| formula | symmetry | functional | maximum longitudinal piezoelectric stress coefficient [C/m2] | maximum d_33 over all directions [pC/N] | max. piezo charge constant d (shear mode) [pC/N] | absolute value of the hydrostatic piezoelectric charge coefficient [pC/N] | effective g_33 along the optimum direction [mV m/N] | highest thickness coupling coefficient k_t² [%] |
|---|---|---|---|---|---|---|---|---|
| AuScTe₂ | P4̄2₁m | r2SCAN+rVV10 and r2SCAN | 0.83 | 11.8 | 21.8 | 0.0 | 51.6 | 3.0 |
| AgZn₂AlS₄ | I4̄2m | r2SCAN | 0.20 | 2.5 | 5.2 | 0.0 | 34.0 | 0.4 |